Simulation summary

Q: What does optB86b-vdW give for Ag substituting for In in In (space group Fm-3m) (1 in 27) (remark: doubtful: it includes the strain energy of another functional's geometry)?
A: The substitution energy E_sub is 0.3 eV.

Q: What does PET-OMat-S+D3(BJ) (machine-learned potential) give for Bi-site Cd in tetragonal bismuth oxyiodide (space group P4/nmm) (sublattice concentration 1/8)?
A: The substitution energy E_sub is 0.9 eV.

Q: What does PBE give for a Pd substitutional in fcc nickel (sublattice concentration 1/27)?
A: The substitution energy E_sub is 0.2 eV.

Q: What does MACE-MPA-0 (machine-learned potential) give for Br substituting for S (site 1 of 4) in Zr3PtS4Te4 (space group Pm) (1 in 8) (remark: doubtful: it includes the strain energy of another functional's geometry)?
A: The substitution energy E_sub is -0.3 eV.

Q: What does r2SCAN give for Mo-site W in MoSi6Ti2 (space group C222) (sublattice concentration 1/4)?
A: The substitution energy E_sub is 0.4 eV.

Task: estimate the PBEsol result for Cu substituting for Cd in Sc2CdS4 (space group I41/amd) (1 in 4).
Answer: substitution energy E_sub 1.5 eV

Q: What does PBEsol give for Ga-site Sn (site 3 of 3) in Ga3InN4 (space group P3m1) (sublattice concentration 1/12)?
A: The substitution energy E_sub is 2.0 eV.

Q: What does rev-vdW-DF2 give for Ge-site Bi (site 2 of 2) in Ge2SbScTe5 (space group P3m1) (sublattice concentration 1/8)?
A: The substitution energy E_sub is 0.5 eV.

Task: estimate the r2SCAN+D3(BJ) result for Cl substituting for Se (site 1 of 4) in NbW2MoSe8 (space group Pmm2) (1 in 16).
Answer: substitution energy E_sub 0.4 eV

Q: What does PBEsol give for Mo-site Sb (site 2 of 2) in molybdenum monoarsenide (space group P6_3/mmc) (sublattice concentration 1/16) (remark: doubtful)?
A: The substitution energy E_sub is 3.6 eV.

Q: What does SevenNet-0+D3(BJ) (machine-learned potential) give for Se-site S (site 3 of 3) in GaIn3Se3Te (space group P3m1) (sublattice concentration 1/12)?
A: The substitution energy E_sub is -0.2 eV.

Q: What does LDA give for Zn substituting for Al (site 3 of 5) in WMoAl10 (space group P312) (1 in 30)?
A: The substitution energy E_sub is 0.4 eV.

Q: What does PBEsol give for Ge-site Sb in cadmium metagermanate (space group R-3c) (sublattice concentration 1/8)?
A: The substitution energy E_sub is 1.4 eV.

Q: What does r2SCAN+rVV10 give for As substituting for S in PdSeS (space group P21/c) (1 in 8)?
A: The substitution energy E_sub is 0.2 eV.

Task: estimate the PBE result for Al substituting for Hf in HfC (space group P63/mmc) (1 in 16).
Answer: substitution energy E_sub 2.9 eV

Task: estimate the PBEsol result for Ga-site Cd (site 2 of 4) in AlGa4N5 (space group R3m) (sublattice concentration 1/16).
Answer: substitution energy E_sub 3.9 eV

Task: estimate the MACE-MPA-0 (machine-learned potential) result for a C substitutional (site 2 of 2) in R8 silicon (space group R-3) (sublattice concentration 1/32) (remark: doubtful).
Answer: substitution energy E_sub 2.6 eV

Task: estimate the PBE result for Zn-site B in schafarzikite-type zinc antimonite (sublattice concentration 1/4).
Answer: substitution energy E_sub 0.2 eV

Task: estimate the PBEsol result for N-site O (site 5 of 6) in Ga2InN6Sc3 (space group P3m1) (sublattice concentration 1/24).
Answer: substitution energy E_sub -2.6 eV

Task: estimate the LDA result for S-site Cl in 2H-molybdenum disulfide (+1.5% biaxial strain in the (0001) plane, 1/16 doping) (remark: doubtful: it includes the strain energy of another functional's geometry).
Answer: substitution energy E_sub 1.1 eV

Task: estimate the WC result for Si-site In (site 1 of 2) in C4NbSi2Ta (space group P3m1) (sublattice concentration 1/8) (remark: doubtful: it includes the strain energy of another functional's geometry).
Answer: substitution energy E_sub 1.9 eV

Q: What does MACE-MPA-0 (machine-learned potential) give for As-site S (next to 2 Ga and 2 In) in As3Ga3InP (space group Pm) (sublattice concentration 1/12)?
A: The substitution energy E_sub is -0.4 eV.

Task: estimate the PBE result for Na-site Ca (site 4 of 6) in N3Na3W (space group Cc) (sublattice concentration 1/12).
Answer: substitution energy E_sub -1.0 eV

Task: estimate the PBE+D3(BJ) result for Sb substituting for Se (site 2 of 3) in Mo2Se3Te (space group P3m1) (under -1.5% of biaxial strain in the (0001) plane, 1 in 27).
Answer: substitution energy E_sub 1.8 eV

Q: What does PET-OMAD-S (machine-learned potential) give for Sb substituting for Si in Ge3Si3N8 (space group R-3m) (1 in 6)?
A: The substitution energy E_sub is 5.2 eV.

Q: What does vdW-DF give for Ga-site Zn (next to 3 As and 1 P) in As2Ga3P (space group P3m1) (sublattice concentration 1/12) (remark: doubtful: it includes the strain energy of another functional's geometry)?
A: The substitution energy E_sub is 0.5 eV.

Task: estimate the TPSS result for W-site Nb in Mo3N4W (space group P-3m1) (sublattice concentration 1/4) (remark: doubtful: it includes the strain energy of another functional's geometry).
Answer: substitution energy E_sub -1.7 eV

Q: What does optB88-vdW give for Se substituting for Br in a sheet of Ca2CuO2Br2 (1 in 8) (remark: doubtful: it includes the strain energy of another functional's geometry)?
A: The substitution energy E_sub is 2.2 eV.

Q: What does PBEsol give for Si-site P (site 5 of 6) in C4MoSi3 (space group Cm) (sublattice concentration 1/12) (remark: doubtful: it includes the strain energy of another functional's geometry)?
A: The substitution energy E_sub is 0.9 eV.

Q: What does LDA give for Ga substituting for Ge (site 4 of 6) in SnGe6Pb (space group P3m1) (1 in 24)?
A: The substitution energy E_sub is -0.2 eV.

Q: What does PBEsol give for Li-site Zn (site 1 of 2) in F5Li4Na (space group I4/mmm) (sublattice concentration 1/20)?
A: The substitution energy E_sub is 5.0 eV.

Task: estimate the PBEsol result for Li-site Zn in LiPt2Sn (space group P6_3/mmc) (sublattice concentration 1/8) (remark: doubtful: it includes the strain energy of another functional's geometry).
Answer: substitution energy E_sub 0.4 eV